Computed values

- Hf5Nb3In4 [Cm]: r²SCAN+D3(BJ)+SOC (remark: doubtful: it includes the strain energy of another functional's geometry) mixing enthalpy with respect to Cmcm Nb2In and Cmcm Hf2In 11.37 meV atom⁻¹
- HfNb3In2 [P1]: r²SCAN (remark: doubtful: the cell and its end members may not have kept one structure) mixing enthalpy with respect to Cmcm Nb2In and Cmcm Hf2In 23.18 meV atom⁻¹